Simulation summary

At the PBEsol level, a neutral Al monovacancy (next to 4 Al, 4 Pt and 4 Ti) in Al3PtTi2 (Cmmm, orthorhombic) (36-atom host supercell) shows a mean density of states in a window of roughly ±0.4 eV centred on E_F of 0.674 states/eV per atom.
At the PBEsol level, La2Ru3Ni (R-3m) shows a mean density of states in a window of roughly ±0.4 eV centred on E_F of 0.946 states/eV per atom.
At the HISS level, a Bi dopant on a Te site in ReMo2S5Te (Cm, monoclinic) (1 out of 4) shows a mean density of states in a window of roughly ±0.4 eV centred on E_F of 0.121 states/eV per atom.
According to rev-vdW-DF2, P substituting for Se (site 4 of 7) in Hf2Zr3Se7Te3 (P1) (1 in 14) has a mean density of states in a window of roughly ±0.4 eV centred on E_F of 0.178 states/eV per atom.